Simulation summary

rutile SnO2 [P42/mnm] by HSE06+D3 (remark: of the electrons alone, at long wavelengths) => n 1.96, birefringence Δn 0.0923; vs observed: refractive index 1.996 (tetragonal, at 589 nm), size of the birefringence 0.097 (cassiterite (rutile), at 589 nm)